MgTlBi (Pnma); r2SCAN+rVV10; Young's modulus 39 GPa
K₂FeSe₂ (Ibam, #72); r2SCAN+rVV10; Young's modulus 29 GPa
Li₂Mg₅Ni₃O₁₀ (P1̄, #2); DFT (r2SCAN); Young's modulus 271 GPa